Simulation summary

- Co$_2$SnGe (P2$_1$/c): DFT-LDA density of states within about 0.4 eV of the Fermi energy 0.872 states/eV per atom
- Ca3HfZr2N6 (C2/m), As substituting for N (next to 3 Ca, 2 Hf and 1 Zr), 1 in 18: RS-DDH computed maximum bandgap in the neighbourhood of the Fermi energy 0.976 eV, computed gap between the highest occupied and lowest unoccupied levels 0.976 eV
- (001)-oriented AuHf surface (P4/nmm), 12.5 Å slab: rMS-RPBEl density of states within about 0.2 eV of the Fermi energy 0.701 states/eV per atom
- BaPdO3 (P63mc), (11-20) surface, 8.5 Å film: DFT (PBEsol) conduction band minimum below the vacuum level 3.97 eV
- Ni$_3$In (P6$_3$/mmc), point defect Na$_{In}$, on 1 of 6 sublattice sites: HSE03 density of states within about 0.4 eV of the Fermi energy 0.414 states/eV per atom, largest single-site spin moment (m$_{max}$) 0.711 μ_B
- Hf$_3$Nb$_4$C$_2$N$_5$ (P1), point defect Se$_{N}$ (site 3 of 5), on 1 of 10 sublattice sites: HSE06 hybrid DFT substitution energy 4.29 eV
- rhombohedral potassium niobate, point defect Co$_{Nb}$, on 1 of 7 sublattice sites: r2SCAN meta-GGA lattice parameter a 5.658 Å, lattice parameter c 6.974 Å, average distance from the impurity site to the 6 nearest atoms 1.980 Å, relative change in volume per atom -0.917 %
- Sc$_4$AsSe$_3$ (Cmmm): DFT (PBEsol) atomic volume 19.8 Å3/atom
- InTaOBr$_4$ (C2), freestanding sheet, 2-layer-thick film: HSE06 hybrid DFT computed bandgap 1.59 eV
- C54 TiGe2 (Fddd): WC density of states within about 0.2 eV of the Fermi energy 0.361 states/eV per atom
- Ta$_4$ReMo$_2$Ir (Pmmm): DFT-LDA computed bandgap 0.00 eV
- LaAg$_8$Cu$_4$ (C2/m), point defect Au$_{Ag}$ (14-fold site), on 1 of 16 sublattice sites: DFT (PBEsol) density of states within about 0.4 eV of the Fermi energy 0.352 states/eV per atom
- (10$\bar{1}$0)-oriented Fe$_2$Co$_2$PtNi surface (P$\bar{3}$m1), 14.0 Å slab: DFT (PBEsol) magnetic moment 1.65 Bohr magnetons per atom
- (100)-oriented Pd$_2$PtGe$_2$ surface (Cmc2$_1$), 3.8 Å slab: PET-MAD-S 1.6 (machine-learned potential) surface energy per unit area 1.26 J m⁻²
- Rb$_2$Cu$_2$TiS$_4$ (P4$_2$/mcm), point defect Zn$_{Cu}$, on 1 of 8 sublattice sites: DFT-LDA (remark: doubtful: the moment doesn't fit the electron count, so bands are partly filled on this k-mesh) total spin magnetic moment of the cell 0.841 μ_B, largest single-site spin moment (m$_{max}$) 0.273 μ_B
- CsRbCd2P2 (P-3m1), (11-20) surface, 6.6 Å film: HSE06 hybrid DFT average nearest-neighbour interatomic distance 2.793 Å, distance between the top and bottom atomic planes of the slab 5.399 Å, minimum nearest-neighbour distance 2.401 Å
- CoB$_2$O$_4$ (cobalt metaborate) (C2/c): optB88-vdW (remark: not the ground state; doubtful) computed maximum bandgap in the neighbourhood of the Fermi energy 2.473 eV
- (10$\bar{1}$0)-oriented Mg$_3$Ir$_2$PtIn$_3$ surface (P$\bar{6}$2m), 19.7 Å slab: vdW-DF-C09 work function φ 3.93 eV
- AgSn$_2$Se$_3$ (Immm): DFT-LDA density of states within about 0.2 eV of the Fermi energy 0.358 states/eV per atom
- SrRuGe3 (I4mm), (100) surface, 13.3 Å film: r2SCAN meta-GGA surface energy per unit area 0.93 J m⁻²
- ZrPtSe$_2$Te$_2$ (P3m1), point defect P$_{Se}$ (next to 3 Zr), on 1 of 8 sublattice sites: r²SCAN+rVV10 density of states within about 0.4 eV of the Fermi energy 0.181 states/eV per atom
- (100)-oriented CaZrV$_2$O$_8$ surface (I$\bar{4}$m2), 7.0 Å slab: r2SCAN meta-GGA surface energy per unit area 0.52 J m⁻²
- Ca$_2$La$_2$Ru (P4/mmm), neutral point defect C$_{i}$, supercell size: 30 atoms, reference: pure elements: HSE06 hybrid DFT (remark: doubtful: it includes the strain energy of another functional's geometry) ΔE$_f$ -0.15 eV
- TaPd$_9$Sb$_2$ (P4/mmm): PET-OMat-S (machine-learned potential) bulk modulus B 149 GPa